Calculated properties

HSE06 on r2SCAN geometries predicts that a Ga atom (neighbours O at 1.82, 1.92, 1.95, 2.00 and 2.02 Å; nearest metal Ga at 2.78 Å; 6.78 Å from the defect) at an O vacancy holding one H (charge 0; as H on metal; the missing O was bonded to 2 In, 1 Ga and 1 Zn; nearest metals Ga at 1.8 Å, Zn at 2.0 Å, In at 2.3 Å, In at 3.6 Å and In at 3.7 Å) in InGaZnO4 quenched into the amorphous state at 270 K ps⁻¹ (remark: a learned potential made the glass; this form is never the stable one in HSE06) has a net s spin on the atom (in its PAW sphere) of 0.004 electrons, a net p spin on the atom (in its PAW sphere) of 0.004 electrons and a net d spin on the atom (in its PAW sphere) of 0.001 electrons.

DFT-HSE06 predicts that a Ca substitutional on Ga in wurtzite GaN (charge +1, spin 1, about Cs symmetry, nucleus: Ga with 4 N at 1.91 to 1.98 Å, 1.98 Å from the atom with the most spin, mean of 2 alike) (remark: the isotropic part lacks core polarization) has a principal ⁶⁹Ga hyperfine value (smallest in size) of -41.1 MHz, a principal ⁶⁹Ga hyperfine value (middle in size) of -43.0 MHz and a principal ⁶⁹Ga hyperfine value (largest in size) of -44.7 MHz.

DFT-HSE06 predicts that substitutional Pt in diamond-cubic Ge (at the measured lattice, charge -1, spin 1/2, about Cs symmetry, nucleus: Ge with 1 Pt at 2.39 Å and 3 Ge at 2.44 to 2.49 Å, 2.39 Å from the atom with the most spin, mean of 2 alike) (remark: sensitive to the k-mesh) has a net spin on the atom (in its Voronoi cell) of 0.121 electrons, a net s spin on the atom (in its PAW sphere) of 0.017 electrons, a net p spin on the atom (in its PAW sphere) of 0.051 electrons and a net d spin on the atom (in its PAW sphere) of 0.002 electrons.

LC-ωPBE predicts that a Si dangling bond (backed by two Si and one Ge, a centre of the Pb family) near the interface of SiO2 on biaxially strained Si0.5Ge0.5(001) (in-plane lattice constant of Si) (0.9 Å into the Si0.5Ge0.5 from interface 1, total charge 0, reaction: Si• + NH3 → Si-NH2 + H) (remark: one path at one site in one model; the bonds that change differ from those named; the released atom ends up bonded, not free; may include a change elsewhere in the stack; the products have a lower arrangement; not checked against measurements) has an energy of the final state relative to the neutral dangling bond alone and NH3 in the gas of 0.09 eV.

HSE06 on r2SCAN geometries predicts that an O atom (bonded to 2 Ga and 2 Zn; 2.85 Å from the defect) at an O vacancy with one H 2.9 Å away (charge -1; as H on metal; the missing O was bonded to 3 Ga; the metals nearest to the vacant site are Ga at 1.5 Å, Ga at 1.6 Å, Ga at 2.1 Å, Ga at 3.1 Å and Ga at 3.5 Å) in amorphous GaZnO_x (Ga/Zn = 5/1) (remark: such values missed their lab check; a learned potential made the glass; metals trap two of the electrons) has a quadrupole coupling C_Q of ¹⁷O of 3.01 MHz.

binary-encounter-Bethe (BEB) theory on Hartree-Fock orbitals with an ωB97M-V threshold gives gaseous PH2(NHtBu) (name: (tert-butylamino)phosphine) (remark: this method missed its lab check) a peak total electron-impact ionization cross section of 16.9 Å².

transition-state theory with Eckart tunneling on CCSD(T)//ωB97X-D3(BJ) gives TaCl3I2 + HI → TaCl2I3 + HCl (gas-phase protonolysis) (remark: the same calculation in ωB97M-V missed its lab check on rates; its basis overbinds saddles with such heavy atoms, so the barrier is probably too low) a log10 of the rate constant in cm³ molecule⁻¹ s⁻¹ (100 °C, high-pressure limit) of -17.3, a log10 of the rate constant in cm³ molecule⁻¹ s⁻¹ (200 °C, high-pressure limit) of -16.6, a log10 of the rate constant in cm³ molecule⁻¹ s⁻¹ (300 °C, high-pressure limit) of -16.1 and a log10 of the rate constant in cm³ molecule⁻¹ s⁻¹ (400 °C, high-pressure limit) of -15.7.

DFT-HSE06 gives an O vacancy near the interface of amorphous La2O3 on amorphous HfO2 (0.5 Å into the amorphous La2O3 from interface 1, total charge 0, reaction: the O vacancy + H2 → 2 H on its cations) (remark: one path at one site in one model; the start was held apart, and is no minimum; the H2 is bound to the site; a doubtful saddle; no saddle lies above both ends; not checked against measurements) a forward barrier of 0.00 eV.

DFT-r2SCAN gives interstitial Ca at the perfect screw dislocation in Si [No. 227] (Burgers vector 1/2⟨110⟩, line along ⟨110⟩, core structure: glide set, reconstructed with a double period, one defect per 15.4 Å of line) (remark: this method missed its lab check) a binding energy to the dislocation (positive if they attract, Fermi level 0.21 eV above the valence band) of 2.11 eV and a binding energy to the dislocation (positive if they attract, Fermi level 0.57 eV above the valence band) of 2.61 eV.

PBEsol on r2SCAN geometries gives Y diffusing by the vacancy mechanism in tantalum carbide TaC [No. 225] (replacing tantalum, with a tantalum-site vacancy as its partner) (remark: not checked against measurements) a solute-vacancy binding energy (positive if they attract) of -0.06 eV.

r2SCAN ΔSCF on r2SCAN+rVV10 geometries predicts that an I atom (bonded to Ti, and to 2 Mo of the surface; one of 2 alike) of intact adsorbed TiI4 on clean Mo(110) (at a coverage of 0.89/nm²) (remark: its lab check passed, but had no case like this; partly dissociated, with a bond stretched by over 18%; at best metastable, as a reacted form is lower) has a core-level I 3d5/2 binding energy (from the Fermi level, calibrated to one measured line) of 620.22 eV.

ωB97M-V/SMD//B3LYP-D4 gives the second transition state in the aqueous cleavage of the Si-Si bond of SiH(OH)-Si on an edge of a ten-atom cage cut from silicon and capped with H, as on a (100) face (a cluster model of silicon) by water (helped by NH3) (3 further explicit waters, etchant at 1 mol/L, direct path with no adduct; at this point: H transfer) an intrinsic atomic orbital charge on the central Si of 1.22 e and an intrinsic atomic orbital charge on the leaving Si of -0.17 e.

DD-r2SCAN gives a defect pair of a Nb substitutional on Zr and a F substitutional on O in monoclinic ZrO2 [No. 14] (most stable configuration of each charge state) (remark: the supercell may bias an open shell's anisotropy; not checked against measurements) a slope of the formation energy with tensile biaxial strain in the (001) plane (charge +1, Fermi level at the valence band top) of 48 meV/% and a slope of the formation energy with tensile strain under uniaxial stress along [100] (charge +1, Fermi level at the valence band top) of 34 meV/%.

DFT-r2SCAN predicts that an O atom (neighbours Ga at 1.85 Å (which has 4 O), Ga at 1.91 Å (5 O), In at 2.10 Å (5 O); 3.71 Å from the defect) at an O vacancy holding one H (charge -1; as H on metal; the missing O was bonded to 1 In and 2 Ga; nearest metals Ga at 1.7 Å, In at 1.8 Å, Ga at 2.2 Å, Ga at 3.2 Å and Ga at 3.3 Å) in amorphous InGaO_x (In/Ga = 1/5) (remark: not checked against measurements; a learned potential made the glass; metals trap two of the electrons, and in HSE06 such forms are almost never as stable as charge +1; without the cell's charged background, about 0.2 eV higher per unit of positive charge; with the core hole its sign may differ) has an initial-state O 1s binding-energy shift (relative to its element's mean in the defect-free film) of -0.13 eV and an initial-state O 1s binding-energy shift (relative to the same atom without the defect) of -0.69 eV.

r2SCAN+rVV10 gives the band of the Si-O stretch of OH bonded to Si (mixed with the bend of OH bonded to Si; motion of the slab's own bonds; 5 modes per cell) at the reacting site before the step O-H* + SiH3(NiPr2) → O-SiH3* + HNiPr2 on α-cristobalite SiO2(101) with 4.9 single silanols per nm² (1.6 nm² cell) (remark: not checked against measurements) an infrared intensity (per cell, field normal to the surface) of 370 km/mol.

harmonic transition-state theory on RPBE//rev-vdW-DF2 gives the reaction SiH3CH3* → CH3* + SiH3* on Ru/Si-terminated CsCl-type RuSi(110) precovered with 6.2 CO per nm² (in-plane cell area 0.97 nm²) (remark: it may split as it lands; the surface itself rearranges) a log10 of the forward rate constant in s⁻¹ (200 °C) of -5.3, a log10 of the forward rate constant in s⁻¹ (300 °C) of -2.2 and a log10 of the forward rate constant in s⁻¹ (400 °C) of 0.0.